Calculated properties

With GGA-PBEsol, we obtain for Mn3CoB2 (Fmm2, no. 42) a frequency of the lowest Γ-point optical mode (negative values denote imaginary frequencies) of 185.8 1/cm. With PET-OMAD-S (machine-learned potential), we obtain for In5P2As3 (Cm, no. 8) (at 3 GPa) a frequency of the lowest Γ-point optical mode (negative values denote imaginary frequencies) of 44.36 1/cm. With GGA-PBEsol, we obtain for TiVSi (P4/nmm, no. 129) a frequency of the lowest Γ-point optical mode (negative values denote imaginary frequencies) of 133.8 1/cm, a 300 K lattice-scattering resistivity in the basal plane of 24.36 μΩ cm, a ρph(300 K) along c of 50.13 μΩ cm, a λ of 0.414 and an electron mean free path at 300 K of 4.194 nm. Calculations on LaNiO2 (P4/mmm) with HSE (remark: doubtful) yield a frequency of the lowest Γ-point optical mode (negative values denote imaginary frequencies) of -146.4 1/cm. Calculations on Ni2PtCo2 (C2/m, no. 12) with SevenNet-0 (machine-learned potential) yield a frequency of the lowest Γ-point optical mode (negative values denote imaginary frequencies) of 125.0 1/cm. Calculations on rock-salt GaN (Fm-3m) (-3% biaxial strain in the (111) plane) with r²SCAN yield a frequency of the lowest Γ-point optical mode (negative values denote imaginary frequencies) of 315.5 1/cm. Calculations on BiIn2Ni4Ti4Sb (I-4, no. 82) (-1.5% biaxial strain in the (001) plane) with r²SCAN yield a frequency of the lowest Γ-point optical mode (negative values denote imaginary frequencies) of 92.59 1/cm. With HSE, we obtain for Cd3S2Se (Immm, no. 71) (at 0.5 GPa) a frequency of the lowest Γ-point optical mode (negative values denote imaginary frequencies) of 58.89 1/cm.